Simulation summary

Q: What does ωB97M-V//r²SCAN+rVV10 give for W(NtBu)2(NMe2)2 adsorbed on bare rutile TiO2(110) (intact molecule, surface coverage 0.65 nm^-2) (remark: not checked against measurements; partly dissociated, with a bond stretched by over 18%; depends on the slab's thickness; at best metastable, as a reacted form is lower in r2SCAN+rVV10)?
A: The adsorption energy, negative when adsorption is favourable is -2.03 eV.

Task: estimate the r²SCAN on HSE06 geometries result for a vacancy–Al defect pair (VO–AlSi) in tetragonal ZrSiO4 (I41/amd, no. 141) (charge 0, spin 1/2, about Cs symmetry, nucleus: Zr with 7 O at 2.07 to 2.25 Å, 3.69 Å from the atom with the most spin) (remark: the isotropic part is numerically unsure by about 3 MHz; the isotropic part lacks core polarization; in a test radical the isotropic part was over 25% off the all-electron value).
Answer: isotropic hyperfine parameter a for zirconium-91 -35.5 MHz

Task: estimate the DFT-r2SCAN result for Si on Hf's site next to Ta on Hf's site in HfZrO4 (Pc) (polar orthorhombic phase, Hf and Zr in alternate (001) planes, charge -1, C1 symmetry).
Answer: average distance between the defect Si atom and 3 neighboring O atoms 1.768 Å and total spin moment m_spin 0 Bohr magnetons

Q: What does PBEsol ΔSCF on r²SCAN geometries give for Ba on Hf's site next to Zr on Hf's site in monoclinic HfO2 (P21/c) (charge -2, atom: Zr with 7 O at 1.93 to 2.28 Å, part of the defect) (remark: such values missed their lab check, which had only other elements)?
A: The Zr 3d XPS chemical shift vs. Zr on the Hf site (q = 0) is -0.62 eV.